Q: What does GGA-PBEsol give for YV2Ge2 (space group I4/mmm)?
A: The mean density of states in a window of roughly ±0.2 eV centred on EF is 0.392 states/eV per atom, the polycrystalline shear modulus in the Voigt-Reuss-Hill approximation is 53.80 GPa, the Hill Young's modulus EH is 142.0 GPa, the c11 is 155.5 GPa, the c12 is 137.6 GPa and the c13 is 85.69 GPa.

Task: estimate the HSE result for MoAgNi2 (space group I-4m2).
Answer: formation energy per atom 0.5 eV atom⁻¹

Task: estimate the r²SCAN result for CoPt4 (space group I4/m).
Answer: a 6.136 Å, cell parameter along the c axis 3.897 Å, mass density 19.00 g/cc, average nearest-neighbour interatomic distance 2.718 Å and average nearest-neighbor distance around Co (CN = 12) 2.741 Å

Task: estimate the HSE result for HgCd3Se2Te2 (space group Cmm2).
Answer: theoretical bandgap 0.9 eV

Q: What does PET-OMat-S (machine-learned potential) give for Ga2Al3P3As2 (space group Imm2)?
A: The polycrystalline shear modulus in the Voigt-Reuss-Hill approximation is 44.11 GPa, the Hill Young's modulus EH is 110.1 GPa, the Poisson's ratio (Voigt–Reuss–Hill average) is 0.247, the hardness (Vickers, empirical estimate) is 6.661 GPa, the polycrystalline P-wave velocity is 6.118 km s⁻¹ and the shear sound speed (polycrystalline) is 3.544 km s⁻¹.

Task: estimate the EAM (force field) result for MoPt2Co (space group P4/mmm).
Answer: frequency of the lowest Γ-point optical mode (negative values denote imaginary frequencies) 73.77 1/cm

Task: estimate the HSE result for HfNbRuZn (space group I4/mmm).
Answer: formation energy per atom -0.3 eV atom⁻¹

Q: What does r²SCAN give for KH2N (space group Cm)?
A: The Γ-point frequency of the computational cell's topmost phonon branch is 3449 1/cm.

Task: estimate the r2SCAN+D4 result for Rb2LiAgThO4 (space group Cm).
Answer: formation energy per atom -2.2 eV atom⁻¹

Task: estimate the HISS result for BaTiAs2 (space group P6_3/mmc) (remark: without LO-TO splitting).
Answer: highest-frequency Γ mode without LO–TO splitting 285 1/cm

Q: What does PET-MAD-S 1.6 (machine-learned potential) give for Cs4Sn3PbSb4 (space group P3m1)?
A: The volume is 42 Å³/atom.

Task: estimate the HISS result for Hf2Ti3Ir (space group R-3m).
Answer: volume 18 Å³/atom